{"formula": "bare Ge(100), with buckled dimers (p(2×2))", "case": "surface Ge atom (bonded to 3 Ge, and to Ti of the adsorbate; 0.4 Å below the adsorbate-free surface's top heavy atom) beside the adsorbed product of the step TiCl4 → TiCl3* + Cl*, coverage 0.78 per nm²", "xc": "HSE06 ΔSCF on r2SCAN+rVV10 geometries", "remark": "its lab check passed, but had no case like this; a 3p hole stands in for the 3d one; the product may have lower forms", "Ge 3d5/2 core-level binding energy (CLBE, from the surface's pre-adsorption vacuum level, aligned to one measured peak) [eV]": 33.72, "Ge 3d5/2 core-level shift with respect to the substrate line [eV]": -0.11}
{"formula": "am-HfO2 with a surface OH concentration of 6.7 per nm²", "case": "Ge atom (in Cl3Ge; bonded to 3 Cl, and to O of the surface) of reacted GeCl4 (split into Cl3Ge (on O) and Cl (on Hf)), adsorbate coverage of 0.84 per nm²", "xc": "r2SCAN ΔSCF on r2SCAN+rVV10 geometries", "remark": "its lab check passed, but had no case like this; one small patch, and a learned potential made the glass; a 3p hole stands in for the 3d one; other products may be lower", "Ge 3d5/2 core-level binding energy (CLBE, from the surface's pre-adsorption vacuum level, aligned to one measured peak) [eV]": 37.30}
{"formula": "clean p(2×2)-reconstructed Si0.5Ge0.5(100) surface with asymmetric dimers", "case": "surface Ge atom (bonded to 3 Si, and to Al of the adsorbate; 0.4 Å below the adsorbate-free surface's top heavy atom) beside intact adsorbed AlCl3, adsorbate coverage of 0.82 per nm²", "xc": "HSE06 ΔSCF on r2SCAN+rVV10 geometries", "remark": "its lab check passed, but had no case like this; one random arrangement of the alloy; a 3p hole stands in for the 3d one", "Ge 3d5/2 core-level binding energy (CLBE, from the surface's pre-adsorption vacuum level, aligned to one measured peak) [eV]": 33.89, "Ge 3d5/2 core-level shift with respect to the substrate line [eV]": -0.04}
{"formula": "bare Pd(111)", "case": "Ge atom (in GeH; bonded to H, and to 3 Pd of the surface) of reacted GeH4 (split into GeH (on Pd) and 3 × H (on Pd)), coverage 0.95 per nm²", "xc": "r2SCAN ΔSCF on r2SCAN+rVV10 geometries", "remark": "its lab check passed, but had no case like this; a 3p hole stands in for the 3d one; other products may be lower", "Ge 3d5/2 BE (vs. E_F, one-point calibration to experiment) [eV]": 29.15}